First-principles data

DFT (r2SCAN) gives cubic Hf4Rh7Ge6 (Im-3m, No. 229) an Im ε_inter at ħω = 0.5 eV of 4.7, an Im ε_inter at ħω = 0.75 eV of 18, an Im ε_inter at ħω = 1 eV of 28, an Im ε_inter at ħω = 1.25 eV of 21, an Im ε_inter at ħω = 1.5 eV of 18 and an Im ε_inter at ħω = 2 eV of 29.

DFT (r2SCAN) gives tetragonal NiRu4Ir4 (I4/mmm, No. 139) an Im ε_inter at ħω = 0.5 eV of 264, an Im ε_inter at ħω = 0.75 eV of 153, an Im ε_inter at ħω = 1 eV of 109, an Im ε_inter at ħω = 1.25 eV of 75, an Im ε_inter at ħω = 1.5 eV of 59 and an Im ε_inter at ħω = 2 eV of 39.

DFT (r2SCAN) gives tetragonal Pd5CdSe (P4/mmm, No. 123) an Im ε_inter at ħω = 0.5 eV of 30, an Im ε_inter at ħω = 0.75 eV of 45, an Im ε_inter at ħω = 1 eV of 67, an Im ε_inter at ħω = 1.25 eV of 51, an Im ε_inter at ħω = 1.5 eV of 40 and an Im ε_inter at ħω = 2 eV of 19.

DFT (r2SCAN) gives orthorhombic Rh5Ga2P (Pbam, No. 55) an Im ε_inter at ħω = 3 eV of 13 and an Im ε_inter at ħω = 5 eV of 8.7.

DFT (r2SCAN) predicts that Y2CoNiAl4 (Amm2) has an Im ε_inter at ħω = 3 eV of 11 and an Im ε_inter at ħω = 5 eV of 8.3.

DFT (r2SCAN) predicts that rhombohedral YHf3Al8 (R3m, No. 160) has an Im ε_inter at ħω = 3 eV of 18 and an Im ε_inter at ħω = 5 eV of 11.

DFT (r2SCAN) predicts that rhombohedral Ca2Cu5Zn12 (R-3m, No. 166) has an Im ε_inter at ħω = 3 eV of 9.3 and an Im ε_inter at ħω = 5 eV of 5.1.

DFT (r2SCAN) predicts that Sc6PtAs2Se3 (C2/m) has an Im ε_inter at ħω = 0.5 eV of 57, an Im ε_inter at ħω = 0.75 eV of 23, an Im ε_inter at ħω = 1 eV of 15, an Im ε_inter at ħω = 1.25 eV of 11, an Im ε_inter at ħω = 1.5 eV of 7.3 and an Im ε_inter at ħω = 2 eV of 6.4.

DFT (r2SCAN) gives tetragonal Ca4In3Ge (P4/mmm, No. 123) an Im ε_inter at ħω = 3 eV of 8.5 and an Im ε_inter at ħω = 5 eV of 4.3.

DFT (r2SCAN) gives tetragonal Mg4HfPd15 (P4/mmm, No. 123) an Im ε_inter at ħω = 3 eV of 11 and an Im ε_inter at ħω = 5 eV of 5.8.

DFT (r2SCAN) gives cubic TaNb2Ru (F-43m, No. 216) an Im ε_inter at ħω = 3 eV of 22 and an Im ε_inter at ħω = 5 eV of 16.

DFT (r2SCAN) predicts that hexagonal Sc4GeN2S (P-6m2, No. 187) has an Im ε_inter at ħω = 0.5 eV of 15, an Im ε_inter at ħω = 0.75 eV of 19, an Im ε_inter at ħω = 1 eV of 21, an Im ε_inter at ħω = 1.25 eV of 33, an Im ε_inter at ħω = 1.5 eV of 15 and an Im ε_inter at ħω = 2 eV of 8.9.